Computed values

amorphous indium zinc oxide with an atomic In:Zn ratio of 2:1, O atom (bonded to 4 In; 2.88 Å from the defect) at an O vacancy holding one H (charge -1; as H on metal; the missing O was bonded to 2 In and 2 Zn; nearest metals Zn at 1.8 Å, In at 1.8 Å, Zn at 2.3 Å, In at 2.3 Å and Zn at 3.3 Å) by HSE06 on r2SCAN geometries (remark: such values missed their lab check; a learned potential made the glass; the structure isn't a minimum in HSE06; it may ionize in a larger cell; metals trap two of the electrons, and in HSE06 such forms are almost never as stable as charge +1) => quadrupole coupling C_Q of ¹⁷O 2.54 MHz